First-principles data

r²SCAN+rVV10 predicts that monoclinic (P21/c) HfO2 with Y on 12.5% of the cation sites, Ge on 6.25% of the cation sites and compensating vacancies on 3.12% of the O sites (stress-free, one quasi-random Hf26Y4Ge2O62 cell) (remark: not checked against measurements) has a VRH bulk modulus of 162 GPa and an arithmetic mean of the Voigt and Reuss shear moduli of 87 GPa.
DFT-r2SCAN gives polar Pca2₁ HfO2 with cation-site Y and anion-site H fractions of 6.25% and 3.12% respectively (stress-free, one quasi-random Hf30Y2O62H2 cell) (remark: not checked against measurements) a VRH bulk modulus of 214 GPa and an arithmetic mean of the Voigt and Reuss shear moduli of 111 GPa.